Simulation summary

[GW (G₀W₀@r2SCAN)] BaSbF5 (Pbcm): calculated direct gap E_g^dir = 8.23 eV, renormalisation factor Z at the valence-band maximum = 0.82, quasiparticle residue at the bottom of the conduction band = 0.87, calculated fundamental gap including spin–orbit effects = 7.98 eV, calculated spin-orbit-corrected direct band-gap energy = 8.19 eV
[r2SCAN+rVV10] RbCd4As2P (R-3m): real part of the dielectric constant at a wavelength of 633 nm = 9.3, imaginary part of the relative permittivity at 633 nm = 7.1
[r2SCAN+U] BaSr4Fe5O15 (P4/mmm): calculated band-gap energy = 0.00 eV
[r2SCAN] tetragonal TbCr2Si2 (I4/mmm, No. 139): average interband dielectric loss factor ε″ over the 800–2500 nm band = 19
[r2SCAN] monoclinic CoMn2Se4 (C2/m, No. 12): E_f = -0.61 eV per atom
[r2SCAN] monoclinic CsNdP4O12 (P2_1/c, No. 14): E_f = -2.67 eV per atom
[r2SCAN+U] tetragonal Fr2PuO5 (P4/mmm, No. 123): bulk resistivity times mean free path along the axis where the product is largest = 764 ×10⁻¹⁶ Ω m²
[r2SCAN+rVV10] monoclinic Ag2Pb2US6 (C2/m, No. 12): electron effective mass at 4° from the c axis = 18 m_e